Formula, Space group, Functional, Calculated energy gap [eV]
Cl₆MgZr, P-31c, HSE06, 4.86
CoGa₂Sc₆, P-62m, r2SCAN, 0.00
C₉H₇FO₂S, P-1, HSE06, 5.12
L21 Cu₂InY, -, r2SCAN, 0.00